Computed values

1. orthorhombic La₆Au₂In intermetallic (No. 71): r2SCAN bandgap calculated with spin–orbit coupling (SOC) 0.00 eV
2. monoclinic Y₄AsTeSe₂ (No. 10): r2SCAN+rVV10 bandgap calculated with spin–orbit coupling (SOC) 0.00 eV